Simulation summary

Crystal; Symmetry; System; Method; Remark; Separation of the silicon–nitrogen neighbours most extended by the load at 18.5% applied compressive strain [Å]; Separation of the silicon–nitrogen neighbours most extended by the load at 19% applied compressive strain [Å]; Separation of the silicon–nitrogen neighbours most extended by the load at 20% applied compressive strain [Å]; Separation of the silicon–nitrogen neighbours most extended by the load at 22% applied compressive strain [Å]; Separation of the silicon–nitrogen neighbours most extended by the load at 24% applied compressive strain [Å]; Separation of the silicon–nitrogen neighbours most extended by the load at 25% applied compressive strain [Å]
Si3N4; P63/m; β-Si3N4-type structure, in compression along [2-1-10], other stresses relaxed; r²SCAN; the structure may change to another form before the highest stress; 1.772; 1.772; 1.775; 1.781; 1.787; 1.792